compound, method, remark, result
"low-density a-InGaZnO4 containing one V_O, ρ = 5.53 g cm⁻³", DD-PBE0, "a learned potential made the glass; not checked against measurements; some of its traps are shallow in r2SCAN, and may ionise in a larger cell", "standard deviation over sites of the transition level (+2/0) 0.28 eV; standard deviation over sites of the transition level (+2/0, after any downhill hop at each charge) 0.29 eV; standard deviation over sites of the transition level (+2/0, with both charges kept at one site) 0.30 eV"
"nitrogen incorporated in place of oxygen in an amorphous oxide of In, Ga and Zn in the atomic ratio 5:1:3", HISS, "a learned potential made the glass; not checked against measurements, and a related check on crystals missed; a single hole may be bound too weakly", standard deviation over sites of the transition level (+1/0) 0.53 eV; standard deviation over sites of the transition level (0/-1) 0.57 eV; standard deviation over sites of the transition level above valence band (+1/0) 0.47 eV; standard deviation over sites of the transition level above valence band (0/-1) 0.58 eV
"fluorine incorporated in place of oxygen in an amorphous oxide of In, Ga and Zn in the atomic ratio 4:1:1", HSE06 (relaxed in HSE06), "a learned potential made the glass; not checked against measurements; some sites trap no further electrons; some of its traps are shallow in r2SCAN, and may ionise in a larger cell", standard deviation over sites of the transition level (+1/-1) 0.36 eV
Cl on O's site in amorphous In-Ga-Zn oxide (In:Ga:Zn = 2:2:1), DD-PBE0, "a learned potential made the glass; not checked against measurements; some of its traps are shallow in r2SCAN, and may ionise in a larger cell", standard deviation over sites of the transition level (+1/-1) 0.24 eV
two H trapped at one O vacancy in amorphous In–Ga–Zn–O with an In:Ga:Zn cation ratio of 1:1:4, DD-PBE0, a learned potential made the glass; not checked against measurements, "standard deviation over sites of the transition level (+2/0) 0.21 eV; standard deviation over sites of the transition level (+2/0, after any downhill hop at each charge) 0.22 eV"
"single hydrogen atom at an oxygen vacancy site in amorphous In-Ga-Zn oxide, cation ratio In:Ga:Zn = 3:1:1", DD-PBE0, "a learned potential made the glass; not checked against measurements; leaves out sites that trap nothing; some of its traps are shallow in r2SCAN, and may ionise in a larger cell", "standard deviation over sites of the transition level (+1/-1) 0.34 eV; standard deviation over sites of the transition level (+1/-1, after any downhill hop at each charge) 0.30 eV"
"H_i defect in amorphous In-Ga-Zn oxide, cation ratio In:Ga:Zn = 1:3:6", r2SCAN, "a learned potential made the glass; not checked against measurements; the RPA puts such levels lower in energy; some of its traps are shallow in r2SCAN, and may ionise in a larger cell", "standard deviation over sites of the transition level (+1/-1) 0.19 eV; standard deviation over sites of the transition level (+1/-1, after any downhill hop at each charge) 0.19 eV"
N-for-O substitution in amorphous In-Ga oxide with 3 In to every 1 Ga, HSE06 (relaxed in HSE06), "a learned potential made the glass; not checked against measurements, and a related check on crystals missed", standard deviation over sites of the transition level (+1/-1) 0.23 eV; standard deviation over sites of the transition level (+1/0) 0.30 eV; standard deviation over sites of the transition level (0/-1) 0.39 eV; standard deviation over sites of the transition level above valence band (+1/-1) 0.26 eV; standard deviation over sites of the transition level above valence band (+1/0) 0.33 eV; standard deviation over sites of the transition level above valence band (0/-1) 0.40 eV
O vacancy occupied by two H in amorphous In-Zn oxide with In:Zn = 1:1, HSE06, a learned potential made the glass; not checked against measurements; the RPA puts such levels lower in energy, "standard deviation over sites of the transition level (+2/0) 0.26 eV; standard deviation over sites of the transition level (+2/0, after any downhill hop at each charge) 0.34 eV"
"H_i defect in amorphous In-Ga-Zn oxide, cation ratio In:Ga:Zn = 5:1:6", HSE06, "a learned potential made the glass; not checked against measurements; the RPA puts such levels lower in energy; some of its traps are shallow in r2SCAN, and may ionise in a larger cell", "standard deviation over sites of the transition level (+1/-1) 0.21 eV; standard deviation over sites of the transition level (+1/-1, after any downhill hop at each charge) 0.19 eV"
interstitial H in amorphous In-Zn oxide (In:Zn = 1:5), DD-PBE0, a learned potential made the glass; not checked against measurements, "standard deviation over sites of the transition level (+1/-1, counting only the hydride at -1) 0.24 eV"
"O_i defect in amorphous In-Ga-Zn oxide, cation ratio In:Ga:Zn = 2:1:1", DD-PBE0, "a learned potential made the glass; not checked against measurements, and a related check on crystals missed", standard deviation over sites of the transition level (0/-2) 0.21 eV; standard deviation over sites of the transition level above valence band (0/-2) 0.19 eV
"O_i defect in amorphous In-Ga-Zn oxide, cation ratio In:Ga:Zn = 2:1:2", HISS, "a learned potential made the glass; not checked against measurements, and a related check on crystals missed", standard deviation over sites of the transition level (0/-2) 0.28 eV; standard deviation over sites of the transition level above valence band (0/-2) 0.31 eV
"H_i defect in amorphous In-Ga-Zn oxide, cation ratio In:Ga:Zn = 1:2:1", r2SCAN, a learned potential made the glass; not checked against measurements; the RPA puts such levels lower in energy, "standard deviation over sites of the transition level (+1/-1, counting only the hydride at -1) 0.24 eV"
an O vacancy in amorphous In-Ga-Zn oxide (In:Ga:Zn = 4:2:3), HISS, "a learned potential made the glass; not checked against measurements; leaves out sites that trap nothing; some of its traps are shallow in r2SCAN, and may ionise in a larger cell", "standard deviation over sites of the transition level (+2/0) 0.43 eV; standard deviation over sites of the transition level (+2/0, after any downhill hop at each charge) 0.36 eV; standard deviation over sites of the transition level (+2/0, with both charges kept at one site) 0.31 eV"
"nitrogen incorporated in place of oxygen in an amorphous oxide of In, Ga and Zn in the atomic ratio 1:4:1", r2SCAN, "a learned potential made the glass; not checked against measurements, and a related check on crystals missed; a single hole may be bound too weakly", standard deviation over sites of the transition level (+1/0) 0.36 eV; standard deviation over sites of the transition level (0/-1) 0.37 eV; standard deviation over sites of the transition level above valence band (+1/0) 0.33 eV; standard deviation over sites of the transition level above valence band (0/-1) 0.33 eV
"O_i defect in amorphous In-Ga-Zn oxide, cation ratio In:Ga:Zn = 3:1:2", HISS, "a learned potential made the glass; not checked against measurements, and a related check on crystals missed", standard deviation over sites of the transition level (0/-2) 0.20 eV; standard deviation over sites of the transition level above valence band (0/-2) 0.20 eV
O vacancy holding one H in amorphous In-Ga oxide (In:Ga = 1:2), HISS, "a learned potential made the glass; not checked against measurements; some of its traps are shallow in r2SCAN, and may ionise in a larger cell", "standard deviation over sites of the transition level (+1/-1) 0.32 eV; standard deviation over sites of the transition level (+1/-1, after any downhill hop at each charge) 0.31 eV"
"single hydrogen atom at an oxygen vacancy site in amorphous In-Sn-Zn oxide, cation ratio In:Sn:Zn = 3:1:2", r2SCAN, "a learned potential made the glass; not checked against measurements; the RPA puts such levels lower in energy; some of its traps are shallow in r2SCAN, and may ionise in a larger cell", "standard deviation over sites of the transition level (+1/-1) 0.37 eV; standard deviation over sites of the transition level (+1/-1, after any downhill hop at each charge) 0.33 eV"
two H trapped at one O vacancy in amorphous In–Ga–Zn–O with an In:Ga:Zn cation ratio of 2:3:1, DD-PBE0, a learned potential made the glass; not checked against measurements, "standard deviation over sites of the transition level (+2/0) 0.17 eV; standard deviation over sites of the transition level (+2/0, after any downhill hop at each charge) 0.20 eV"
V_O filled by two H in amorphous In2O3, DD-PBE0, a learned potential made the glass; not checked against measurements, "standard deviation over sites of the transition level (+2/0) 0.24 eV; standard deviation over sites of the transition level (+2/0, after any downhill hop at each charge) 0.20 eV"
N on O's site in amorphous In-Ga oxide (In:Ga = 1:1), HISS, "a learned potential made the glass; not checked against measurements, and a related check on crystals missed", standard deviation over sites of the transition level (+1/-1) 0.39 eV; standard deviation over sites of the transition level above valence band (+1/-1) 0.41 eV
amorphous Ga2O3 with one O atom replaced by N, HISS, "a learned potential made the glass; not checked against measurements, and a related check on crystals missed", standard deviation over sites of the transition level (+1/-1) 0.26 eV; standard deviation over sites of the transition level above valence band (+1/-1) 0.29 eV
"chlorine incorporated in place of oxygen in an amorphous oxide of In, Ga and Zn in the atomic ratio 1:1:2", HISS, "a learned potential made the glass; not checked against measurements; some of its traps are shallow in r2SCAN, and may ionise in a larger cell", standard deviation over sites of the transition level (+1/-1) 0.51 eV
an O vacancy holding one H in amorphous In-Zn oxide (In:Zn = 5:1), r2SCAN, "a learned potential made the glass; not checked against measurements; the RPA puts such levels lower in energy; leaves out sites that trap nothing; some of its traps are shallow in r2SCAN, and may ionise in a larger cell", "standard deviation over sites of the transition level (+1/-1) 0.30 eV; standard deviation over sites of the transition level (+1/-1, after any downhill hop at each charge) 0.24 eV"
Cl-for-O substitution in amorphous In-Zn oxide with 1 In to every 2 Zn, DD-PBE0, "a learned potential made the glass; not checked against measurements; some of its traps are shallow in r2SCAN, and may ionise in a larger cell", standard deviation over sites of the transition level (+1/-1) 0.49 eV
oxygen vacancy in 1:3:2 amorphous In-Ga-Zn oxide (In:Ga:Zn cation ratio), r2SCAN, a learned potential made the glass; not checked against measurements; the RPA puts such levels lower in energy, "standard deviation over sites of the transition level (+2/0) 0.34 eV; standard deviation over sites of the transition level (+2/0, after any downhill hop at each charge) 0.36 eV; standard deviation over sites of the transition level (+2/0, with both charges kept at one site) 0.35 eV"
N on O's site in amorphous In-Ga oxide (In:Ga = 2:1), DD-PBE0, "a learned potential made the glass; not checked against measurements, and a related check on crystals missed", standard deviation over sites of the transition level (+1/-1) 0.27 eV; standard deviation over sites of the transition level above valence band (+1/-1) 0.24 eV
F on O's site in amorphous In-Zn oxide (In:Zn = 1:3), HSE06, "a learned potential made the glass; not checked against measurements; some sites trap no further electrons; some of its traps are shallow in r2SCAN, and may ionise in a larger cell", standard deviation over sites of the transition level (+1/-1) 0.49 eV